DFT results

Formula; Space group; System; Theory; Remark; Result
tetragonal magnesium zinc telluride (Mg3Zn2Te5); I-4m2, No. 119; +2.25% uniaxial deformation along [001]; DFT (PBEsol); -; "strain-induced change in total energy 1.489 meV/atom; uniaxial stress σ (positive in tension) 0.704 GPa"
orthorhombic CuGaSeTe; I2_12_12_1, No. 24; +1.6% (100) biaxial strain; r²SCAN+rVV10+SOC; -; "strain-induced change in total energy 3.013 meV/atom; average in-plane stress (tensile positive) 1.225 GPa"
scheelite LuVO4; -; +2.4% (110) biaxial strain; r²SCAN-L; -; "strain-induced change in total energy 9.012 meV/atom; average in-plane stress (tensile positive) 5.608 GPa"
trigonal calcium magnesium vanadium iodide (CaMgVI6); P312, No. 149; biaxially strained by +2% in the (0001) plane, cell otherwise fixed; MACE-MPA-0+D3(BJ) (machine-learned potential); -; "strain-induced change in total energy 4.764 meV/atom; average in-plane stress (tensile positive) 1.004 GPa"
MgCd2HgSe4; I-42m; +2.4% biaxial strain in the (001) plane, other dimensions held; PET-MAD-S 1.6 (machine-learned potential); -; "strain-induced change in total energy 9.727 meV/atom; average in-plane stress (tensile positive) 2.175 GPa"
cubic ZnTe; -; +0.8% uniaxial deformation along [111]; PBEsol+D3(BJ); -; "strain-induced change in total energy 0.430 meV/atom; uniaxial stress σ (positive in tension) 0.662 GPa"
triclinic Ba2Ga2TaNbO10; P-1, No. 2; +2.4% (001) biaxial strain; DFT (PBEsol); -; "strain-induced change in total energy 8.354 meV/atom; average in-plane stress (tensile positive) 3.807 GPa"
GeSi2C3; Cm; +2% biaxial strain in the (001) plane, other dimensions held; GFN1-xTB (tight binding); -; "strain-induced change in total energy 13.03 meV/atom; average in-plane stress (tensile positive) 8.362 GPa"
hexagonal CaCdAsH; P6_3mc, No. 186; +1.5% uniaxial deformation along [11-20]; r²SCAN+D3(BJ); -; "strain-induced change in total energy 1.199 meV/atom; uniaxial stress σ (positive in tension) 1.292 GPa"
orthorhombic BaSr3Co2Pd2N2; Fmmm, No. 69; biaxially strained by +1% in the (010) plane, cell otherwise fixed; PET-MAD-S 1.6 (machine-learned potential); -; "strain-induced change in total energy 2.917 meV/atom; average in-plane stress (tensile positive) 2.206 GPa"
Ba2Zn4Bi3P; C222; -1.5% biaxial strain in the (001) plane; PET-MAD-S 1.6 (machine-learned potential); doubtful: it relaxed to a cell whose proportions differ from the given one's by over 8%; "strain-induced change in total energy 3.103 meV/atom; average in-plane stress (tensile positive) -1.235 GPa"
corundum-type V2O3; R-3c; +1.6% uniaxial strain along [0001]; SevenNet-0 (machine-learned potential); -; "strain-induced change in total energy 0.993 meV/atom; uniaxial stress σ (positive in tension) 1.842 GPa"